Calculated properties

With BLYP, we obtain for the (100) surface of TiSiO4 (Cmmm) (6.3 Å film) an ionization potential of 7.5 eV.